Al$_{2}$Ge$_{4}$O$_{11}$ in P-1
functional: r2SCAN+D3(BJ)
bulk modulus: 52 GPa

CuZnCl$_{3}$ in Cmc2$_{1}$
functional: HSE06+D3(BJ)
lowest optical phonon at the zone centre (negative if imaginary): -46.36 cm⁻¹

Ge3Se5O in P1
functional: LDA
hole mass (harmonic mean over directions): 0.877 m_e

Ag3Cu in P63/mmc
functional: LDA
volume: 14.9 Å³ per atom

Nb$_{3}$Mo$_{2}$Rh in P4/mmm
functional: rev-vdW-DF2
volume: 16.4 Å³ per atom

BaB$_{2}$ZrO$_{6}$ in R-3
functional: HSE06
computed smallest direct gap: 6.077 eV

zirconium germanate (ZrGeO$_{4}$) in I4$_{1}$/a, +4.5% equibiaxial strain in (001)
functional: HSE06
computed band gap: 5.06 eV

RbTaF6 in Fm-3m, -1% uniaxial strain along [001]
functional: r2SCAN
static dielectric constant: 3.4

Sr$_{2}$SnF$_{8}$ in C2/m
functional: HSE06
volume: 16.0 Å³ per atom

KAuF6 in R-3
functional: r2SCAN+D3(BJ)-ATM
remark: doubtful
electron effective mass: 5.66 electron masses

YLuSi$_{2}$O$_{7}$ in C2
functional: AM05
computed band gap: 4.89 eV

ordered Hg$_{0.25}$Mg$_{0.75}$Te in Amm2
functional: SevenNet-0+D3(BJ) (machine-learned potential)
volume: 33.6 Å³ per atom